Li₂TiTeO₆ in Pnn2
functional: r²SCAN
net magnetic moment: 0.00 μB per atom

NaBe₂H₅ in P321
functional: r²SCAN
net magnetic moment: 0.00 μB per atom